First-principles data

amorphous InGaZnO4 of low density (5.53 g/cm³), O atom (bonded to 2 In and 2 Zn; 3.83 Å from the defect) at interstitial H (charge -1; as a hydroxyl; nearest metals Zn at 2.4 Å, In at 2.5 Å, In at 2.5 Å, In at 2.6 Å and Ga at 2.9 Å); r2SCAN (remark: not checked against measurements; a learned potential made the glass; it may ionize in a larger cell; metals trap two of the electrons, and in HSE06 such forms are almost never as stable as charge +1; without the cell's charged background, about 0.2 eV higher per unit of positive charge; with the core hole its sign may differ); O 1s XPS binding energy shift (initial-state approximation) referenced to the mean of all O sites in the defect-free film 0.49 eV; initial-state oxygen 1s core-electron binding energy minus that of the same atom without the defect -0.02 eV
RhH on Rh(111); r2SCAN+rVV10//rev-vdW-DF2 (remark: the same calculation in rev-vdW-DF2 missed its lab check; the slab's lower magnetic state isn't used); reaction energy for formation from Rh(s) and H2(g) 0.94 eV
an isolated pair of neutral Ni and Ge atoms, lowest electronic state found, classical scattering by the repulsive part of the potential, by centre-of-mass energy; scalar-relativistic LDA (remark: not checked against measurements); diffusion cross section at 100 eV 3.50 Å²; diffusion cross section at 300 eV 2.26 Å²; diffusion cross section at 1000 eV 1.22 Å²; diffusion cross section at 3000 eV 0.615 Å²
beta-gallium(III) oxide in C2/m, Fe_Ga, charge 0, spin 5/2, on the Ga site with 6 O at a mean 2.00 Å, about Cs symmetry, nucleus: O with 2 Ga at 1.83 to 1.95 Å and 1 Fe at 1.96 Å, 1.96 Å from the atom with the most spin, mean of 2 alike; r2SCAN on HSE06 geometries (remark: in a test radical the isotropic part was over 25% off the all-electron value); isotropic part of the ¹⁷O hyperfine tensor -15.6 MHz; oxygen-17 anisotropic hyperfine constant b, defined by A∥ = a + 2b -2.53 MHz
TiO2 (anatase), (100) film at -2% biaxial strain, space group Imma, the ideal anatase cell's axes, single domain at 0 K and fixed strain; LDA (remark: the same calculation in r2SCAN+rVV10 missed its lab check); ΔD/(ε0 ΔE) normal to the film between E = ±1 MV/cm 71.1; induced out-of-plane polarisation at a field of 1 MV/cm 6.20 μC cm⁻²; stored energy density at an out-of-plane field of 1 MV/cm 3.07 J/cm³
Ce-substituted Pbca Hf0.5Zr0.5O2 (antipolar orthorhombic), Ce/(all cations) = 6.25%, clamped to the polar phase's (001) plane at -2% biaxial strain, in its own lowest orientation, one quasi-random Hf15Zr15Ce2O64 cell; LDA (remark: not checked against measurements); film energy relative to the polar orthorhombic phase (Pca2_1) film -41.9 meV per formula unit
amorphous In-Ga-Zn oxide (In:Ga:Zn = 5:1:6), O atom (bonded to 2 In and 2 Zn; 3.20 Å from the defect) at an O vacancy (charge +2; the missing O was bonded to 1 In and 3 Zn; nearest metals Zn at 2.0 Å, In at 2.3 Å, Zn at 2.4 Å, Zn at 2.5 Å and In at 3.6 Å); r2SCAN (remark: such values missed their lab check; a learned potential made the glass); ¹⁷O QCC (C_Q) -1.40 MHz; ηQ 0.80
β-ZrF4(100) plus one ZrF4 formula unit, reaction Zr(TMEDA)* + 4 F* → ZrF4(TMEDA)(g) (TMEDA = tetramethylethylenediamine) at the added Zr atom (originally bonded to 6 F), 1.54 nm² cell; r2SCAN+rVV10 (remark: not checked against measurements); etch product desorption energy 2.88 eV
α-tellurium dioxide, Al_i; r2SCAN; net atomic charge of Al from Bader analysis, defect charge state +3 2.57 e; net atomic charge of Al from Bader analysis, defect charge state +1 2.57 e
baddeleyite-type (P21/c) ZrO2 with Sn substituting 6.25% of the cations and uncompensated vacancies on 1.56% of the O sites, stress-free, one quasi-random Zr30Sn2O63 cell; r2SCAN (remark: not checked against measurements); smallest pseudocubic lattice constant 5.141 Å; intermediate pseudocubic lattice parameter 5.226 Å; largest of the three pseudocubic cell lengths 5.336 Å
hydrogenated amorphous silicon carbonitride (SiCN:H) with 39% H (modelled as Si36N22C28H54), reaction Si-N + HBr → Si-Br + H-N of one molecule with one Si-N bond, at one 1.76 Å bond picked for a low transition state, with the attacked Si bonded to 1 H, 1 N and 2 C, and the leaving N to 3 Si at angles of 112° and 128° to the bond; r2SCAN+rVV10 (remark: the glass is a bond-switching model); ZPVE contribution to the reaction energy ΔEr (w.r.t. the gas-phase reactant and guest-free glass) 0.16 eV
bare Cu(111), tetrakis(ethylmethylamido)hafnium adsorbed on a full inhibitor layer of acetylacetone (enol) (bound by Hacac → C5H7O2* + ½ H2; 2.7 per nm²), 1.48 nm² cell; optB88-vdW//r2SCAN+rVV10 (remark: not checked against measurements; the inhibitors move aside, over an unknown barrier); ΔE_ads for the molecularly adsorbed state (negative = stable) -1.40 eV
clean Si(001)-(2×1) terraces separated by rebonded SB steps, reaction Si3H8(g) → SiH(SiH3)2* + H* (dissociative adsorption) at two neighbouring rebonded atoms at a step's foot (bare Si and bare Si), 4.73 nm² cell; RPBE//r2SCAN+rVV10 (remark: not checked against measurements; other bonds change too; the steps were kept buckled, though a level form with spins is lower in some methods); precursor-state adsorption energy before reaction (negative = bound) 0.11 eV
gas-phase bond cleavage in SF2Br⁻ yielding SFBr + F⁻; ωB97M-V//ωB97X-D3(BJ) (remark: not checked against measurements); E_diss at 0 K 2.34 eV
single gas-phase pair of neutral Ca and Hg atoms, lowest electronic state found, classical scattering by the repulsive part of the potential, by centre-of-mass energy; scalar-relativistic r2SCAN (remark: not checked against measurements); diffusion cross section at 100 eV 4.64 Å²; diffusion cross section at 300 eV 2.85 Å²; diffusion cross section at 1000 eV 1.57 Å²; diffusion cross section at 3000 eV 0.822 Å²
β-Si3N4(0001) surface with OH and NH densities of 6.0 and 6.0 nm⁻², respectively, reaction O-H* + HfCp(OMe)3 → O-Hf(OMe)3* + CpH (HfCp(OMe)3 = (cyclopentadienyl)trimethoxohafnium), 1.50 nm² cell; r2SCAN+rVV10 (remark: this method missed its lab check on barriers; a higher saddle may lie on the way; the slab has a lower form); surface reaction barrier starting from the adsorbed state 1.08 eV; ETS relative to the separated reactants -0.18 eV
complex formation in water ([CeF2(H2O)6]⁺ + F⁻ ⇄ [CeF3(H2O)3] + 3 H2O); ωB97M-V/SMD//B3LYP-D4 with no outer waters (remark: this method missed its lab check; the method's mean absolute error on like measurements is 8.1 log units); common logarithm of the equilibrium binding constant at 25 °C 13.3; ΔG°_rxn(25 °C) -76.2 kJ mol⁻¹
gas-phase reaction Rh(Me-amd)3 + NH3 → Rh(NH2)(Me-amd)2 + HMe-amd, Me-amd: N,N'-dimethylacetamidinato; r2SCAN-D4//PBE0-D3(BJ) (remark: not checked against measurements; the saddle lies below the separated products; the reactants first form a complex; the barrier from the reactants' complex may be much higher); Δ‡H (one step, 298 K, from separated reactants) -38.0 kJ mol⁻¹
the reaction MoH2Cp2(g) + 5/6 (CH3)3CNH2(g) → Mo(s) + 7/3 cyclo[CH2CH2CH2CHCH](g) + 5/6 CH3CN(g); r2SCAN+rVV10//rev-vdW-DF2 (remark: this method missed its lab check, putting depositions too far uphill); reaction energy without zero-point or thermal corrections 0.24 eV; Gibbs free energy change at 200 °C for gaseous reactants and products each at 1 bar -0.81 eV; Gibbs free energy change at 300 °C for gaseous reactants and products each at 1 bar -1.04 eV; Gibbs free energy change at 400 °C for gaseous reactants and products each at 1 bar -1.27 eV
180° DW on (10-10) in wurtzite-type BN, the zigzag inversion boundary IDB*; RPA@r2SCAN on r2SCAN+rVV10 geometries (remark: not checked against measurements; the path didn't fully converge; in a short cell, with convergence untested); energy barrier for domain-wall motion by one step, per unit area 1722.0 mJ/m²
N adatom on hcp Ru(0001), one per simulation cell, 101 Å² surface cell; LAK + Boltzmann transport (remark: the same calculation in r2SCAN missed its lab check); degree of diffuse electron scattering, 1 - p (0 when purely specular) 0.441; (ρ_film − ρ0)·t/2 for a thick film with two identical surfaces 3.16 μΩ cm nm; per-defect diffuse scattering cross section 41.1 Å²; defect-induced increase in the resistivity-thickness product, scaled to a defect density of 1 nm⁻² 2.94 μΩ cm nm
amorphous Ga-Zn oxide (Ga:Zn = 2:1), O atom (bonded to 1 Ga and 2 Zn; to 1 Ga and 3 Zn without the defect; 2.58 Å from the defect) at interstitial H (charge +1; as a hydroxyl; nearest metals Ga at 2.4 Å, Ga at 2.5 Å, Zn at 2.8 Å, Zn at 2.9 Å and Zn at 3.3 Å); HSE06 on r2SCAN geometries (remark: such values missed their lab check; a learned potential made the glass; includes a lasting rearrangement of the glass); ¹⁷O QCC (C_Q) 5.13 MHz
TaN (tantalum nitride) in P-6m2, WC-type structure, under a constant hydrostatic tension of 2 GPa, in tension along [2-1-10], other stresses relaxed, stress and strain counted from the hydrostatic state; r2SCAN; enthalpy per atom at 30% tensile strain relative to zero strain 920.4 meV per atom
dissociation of Co(CH3N(CH2)CH2CH2N(CH3)CH3)Cl2* into CoCl2* and CH3N(CH2)CH2CH2N(CH3)CH3* on Al/Co-terminated CoAl(110); harmonic transition-state theory on optB88-vdW//rev-vdW-DF2 (remark: the same calculation in rev-vdW-DF2 missed its lab check on barriers; the barrier may be too low, as DFT didn't follow the whole path); base-10 logarithm of the forward reaction rate constant in s⁻¹ at 200 °C 5.4; base-10 logarithm of the forward reaction rate constant in s⁻¹ at 300 °C 6.8; base-10 logarithm of the forward reaction rate constant in s⁻¹ at 400 °C 7.8; log10 of the reverse rate constant in s⁻¹ at 300 °C, per site at unit coverages 4.9
Sc-doped polar orthorhombic ZrO2 (Pca2₁) with Sc on 6.25% of cation sites and charge-compensating vacancies on 1.56% of O sites, (111) film at -1% biaxial strain, one quasi-random Zr30Sc2O63 cell; r2SCAN+rVV10 (remark: not checked against measurements); a 5.235 Å; lattice constant b 5.037 Å; unit-cell edge c 5.086 Å
amorphous SiO2 with 4.1 OH/nm², reaction [CH2O3S]H* + RuO4 → [CH2O3S]ORuO2(OH)* at a full inhibitor layer of methanesulfonic acid (bound by MeSO3H + OH* → CH3SO3* + H2O; 3.4 per nm²), less one molecule per cell,, 1.45 nm² cell; HSE06-D3(BJ)//r2SCAN+rVV10 (remark: not checked against measurements; one patch of a glass that a learned potential made; the slab has a lower form); reaction energy with the products still adsorbed, referenced to the separated reactants -1.54 eV
surface-bound MoOBr4 on silicon-terminated Mo3Si(110); rev-vdW-DF2 (remark: this method missed its lab check); adsorption energy ΔE_ads (exothermic negative) -3.80 eV; ΔEf [Mo(s), HBr(g), H2O(g), H2(g) reference] -4.84 eV
amorphous ternary oxide containing indium and gallium in a mole ratio of 2 to 1, H atom (of a hydroxyl; nearest O at 0.966 and 2.09 Å; its O has In at 2.10 Å (which has 6 O), In at 2.17 Å (5 O)) at interstitial H (charge -1; as a hydroxyl; nearest metals In at 2.4 Å, In at 2.5 Å, In at 2.6 Å, Ga at 2.8 Å and In at 3.1 Å); r2SCAN (remark: such values missed their lab check, which had only other elements; a learned potential made the glass; the structure isn't a minimum in HSE06; it may ionize in a larger cell; metals trap two of the electrons, and in HSE06 such forms are almost never as stable as charge +1); ²H NMR quadrupolar coupling parameter C_Q 0.296 MHz; ηQ 0.07
a shorted capacitor of wurtzite Al0.67Sc0.33N (0001) between Ti-ended TiN(111) electrodes, 8 cation planes thick, ordered alloy with zigzag chains of the rarer cation, rock-salt TiN strained to fit the film, abrupt single-domain model, with 1 N added for each outermost cation at its top interface, polarized away from the top interface, at the interface that the polarization points away from; r2SCAN+rVV10 (remark: not checked against measurements; the electrode is strained by up to 5.6%; an electrode reconstructed); Sc(film)–Ti(electrode) contacts per unit interface area 7.2 per nm²; min. contact length (film Sc to electrode Ti) 2.95 Å; average Sc(film)–Ti(electrode) bond length 3.45 Å
polar o-phase (Pca21) HfO2(001) capacitor with LaO-terminated LaNiO3(001) top and bottom electrodes shorted together, 8 cation planes thick, cubic perovskite LaNiO3 strained to fit the film, abrupt single-domain model, polarization counted from cubic fluorite, planes counted from the interface that the polarization points away from; r2SCAN+rVV10 (remark: not checked against measurements; the electrode is strained by up to 6.6%; an electrode reconstructed); average Bader charge of the cations in cation plane 7 2.65 e; average Bader charge of the cations in cation plane 8 2.63 e
CH3F adsorbate on the aluminum-terminated (001) face of θ-CuAl2; rev-vdW-DF2 (remark: this method missed its lab check on binding energies); adsorption free energy in the harmonic approximation at 200 °C and 10 Pa 0.77 eV; adsorption free energy in the harmonic approximation at 300 °C and 10 Pa 0.96 eV; adsorption free energy in the harmonic approximation at 400 °C and 10 Pa 1.15 eV
dangling bond of Si3≡C• type near the SiO2 interface with both polar faces of 4H-SiC (model 4), 0.8 Å into the 4H-SiC from interface 2, the C face, (000-1), of 4H-SiC against SiO2, total charge 0, reaction: C• + H2 → C-H + H; r2SCAN (remark: one path at one site in one model; only H's modes are counted; the same calculation in HSE06 missed its lab check); zero-point energy contribution to the forward reaction barrier for hydrogen (¹H) -0.128 eV; ZPE(TS) − ZPE(initial state), D isotope -0.090 eV; ΔZPE‡_rev (H) -0.090 eV; change in reverse barrier height due to zero-point energy, D case -0.064 eV; ZPE correction to the reaction energy (H) -0.038 eV; change in reaction energy due to zero-point energy, deuterated -0.027 eV